{"formula": "Ti₆CO₂(001) surface", "sg": "Pnnm, #58", "case": "13.3-Å-thick slab", "xc": "r2SCAN meta-GGA", "surface energy [J m-2]": 2.04}
{"formula": "TaO₂F", "sg": "Imma, #74", "case": "Ta-site Hf (Hf_Ta), 1 out of 8", "xc": "PBEsol0", "calculated energy separation between the highest filled and lowest empty states [eV]": 0.000, "maximum spin magnetic moment on a single atom [Bohr magnetons]": 0.202}
{"formula": "ScTe", "sg": "P63/mmc", "case": "(11-20) surface, 4.1 Å film", "xc": "r2SCAN meta-GGA", "surface energy [J m-2]": 0.45}
{"formula": "BaWO₄", "sg": "C2/c, #15", "case": "O-site Ge (Ge_O), 1 out of 16", "xc": "HSE06 hybrid DFT", "substitution energy E_sub [eV]": 7.36}
{"formula": "YB₆", "sg": "Pm-3m, #221", "case": "Y-site Pt (Pt_Y), 1 out of 4", "xc": "DFT (PBEsol)", "lattice parameter a [Å]": 4.129, "mean distance between the dopant and its 24 nearest neighbours [Å]": 3.088, "change in cell volume per atom [%]": 3.830}
{"formula": "ordered LaP₀.₂As₀.₈(010) surface", "sg": "Immm, #71", "case": "9.1-Å-thick slab", "xc": "HSE06 hybrid DFT", "remark": "doubtful: this k-mesh is coarse for a metal", "ionization energy [eV]": 3.88}
{"formula": "Cs₂Cd₂SPo₂(010) surface", "sg": "C2/m, #12", "case": "11.8-Å-thick slab", "xc": "HSE06 hybrid DFT", "mean NN distance [Å]": 2.876, "separation of the film's two opposite outermost atomic planes [Å]": 10.02, "shortest interatomic distance [Å]": 2.420}
{"formula": "IrB3", "sg": "P63/mmc", "case": "neutral Ir vacancy, 32-atom cell, Ir-rich", "xc": "r2SCAN+D3(BJ)+SOC", "defect formation enthalpy ΔHf [eV]": 0.45}